formula  case  theory  remark  solution energy (taking up wurtzite BeO and giving off monoclinic HfO2) [eV per Be]  magnitude of the doping-induced change in the vacuum-level step [eV]
a free-standing (101) film of 6 cation layers cut from tetragonal (P42/nmc) HfO2  indexed on a 3.6 × 3.6 × 5.2 Å cell, bare, doped with 1 Be for Hf and 1 O vacancy per 45 Å² cell, dopants in the middle layers  LDA on r2SCAN+rVV10 geometries  not checked against measurements; the doped film is only metastable  3.057  0.33